Computed values

At the optB88-vdW//r²SCAN+rVV10 level, the reaction Mo(CO)6 → Mo(CO)5* + CO on 4H-SiC(0001), with one OH on each top Si atom (0.98 nm² cell) (remark: not checked against measurements; on the hexagonally stacked one of this polytype's two terraces) shows a ΔE, separated reactants → adsorbed products of 0.38 eV, a ΔE, separated reactants → separated products of 0.60 eV and a ΔE_des (gaseous product) of 0.21 eV.
At the r²SCAN+rVV10 level, the reaction Si-O + H2O → Si-OH + H-O of one molecule with one Si-O bond in a-Hf2Si2O5N2 (at one 1.7 Å bond picked as typical, with the attacked Si bonded to 3 O and 1 N, and the leaving O to 2 Si and 1 Hf at angles of 121° and 127° to the bond, with the molecule beside it, before it reacts) (remark: a learned potential made the glass; other bonds change too) shows a partial charge of the attacked silicon from Bader analysis of 3.20 e, a Bader effective charge of the departing O atom of -1.63 e, a QTAIM charge of the molecule's O atom of -1.38 e and a Bader charge of the transferred hydrogen of 0.65 e.
At the r²SCAN+rVV10 level, rock-salt MgO with 1 Be for Mg in 16 formula units (stress-free, space group R3m) (remark: not checked against measurements) shows an effective coordination number (ECoN) of Be of 3, a maximum Be displacement from the ideal position of 0.58 Å and a maximum O displacement from the ideal position of 0.15 Å.
At the B2GP-PLYP-D3(BJ)//ωB97X-D3(BJ) level, the gas-phase ion-pair formation e⁻ + AlH2(OH) → AlH2⁺ + OH⁻ + e⁻ (remark: not checked against measurements) shows a thermodynamic threshold energy at 0 K of 10.85 eV.
At the r²SCAN on PBEsol geometries level, P_Ru at the prismatic ⟨a⟩ edge dislocation in Ru [P63/mmc, No. 194] (dislocation with 1/3⟨11-20⟩ Burgers vector on the (1-100) slip plane, line sense along [0001], supercell length 8.5 Å per defect along the line) (remark: this method missed its lab check in other metals) shows a defect–dislocation binding energy, positive for attraction of 2.27 eV.
At the RPBE//rev-vdW-DF2 level, decomposition of surface-bound Ta(CO) to Ta* and CO* on Al-terminated Al3Ta (110) (remark: this method puts whole depositions too far uphill) shows a ΔE_rxn (species adsorbed separately) of 1.19 eV.
At the r²SCAN+rVV10//rev-vdW-DF2 level, Al(C2H5)2I* dissociation into Al(C2H5)I* and C2H5* on the Al-terminated θ-CuAl2(001) surface (remark: the same calculation in rev-vdW-DF2 missed its lab check) shows an activation energy from the adsorbed reactant of 0.25 eV and an ETS − E(gas-phase reactant) of -1.40 eV.
At the ωB97M-V/C-PCM//B3LYP-D4 level, the aqueous reaction H2O2 + SiH(GeH3)(SiH3)2 → H2O + SiH(SiH3)2(OGeH3) (undissociated molecules at 1 mol/L in pure water, no explicit solvent) (remark: checked against only a few measurements) shows a ΔrG(25 °C) of -400.2 kJ/mol.